Simulation summary

Calculations on trigonal Li3YAs2 (10-10) in P-3m1 (thickness t = 10.9 Å) with HSE06 yield a calculated lowest direct bandgap of 0.942 eV.
With HSE12, we obtain for the (10-10) surface of Ca2PbBr6 in P-31m (12.6 Å film) a calculated lowest direct bandgap of 4.946 eV.
With HSE06, we obtain for tetragonal Lu2MoO6 (101) in I-42m (thickness t = 11.6 Å) a calculated lowest direct bandgap of 4.784 eV.
With HSE06, we obtain for monoclinic K2AgAuS2 in C2/m a calculated lowest direct bandgap of 3.341 eV.